First-principles data

[r²SCAN] amorphous InGaZnO4 with a low mass density of 4.75 g cm⁻³, O atom (bonded to 2 In, 1 Ga and 1 Zn at 2.00 to 2.17 Å), quenched structure 5, no defects (remark: such values missed their lab check; a learned potential made the glass): NQCC C_Q for ¹⁷O = 1.90 MHz, asymmetry ηQ of the quadrupole coupling tensor = 0.88